Simulation summary

crystal; system; functional; remark; energy to split into supported clusters of 4 and 2 atoms [eV]
Ti_6 cluster on monolayer MoTe2; lowest-energy geometry found, no chemical reaction with the support; r2SCAN+rVV10; "this method missed its lab check; rests on an intact structure that is metastable against reacting with the surface"; 2.97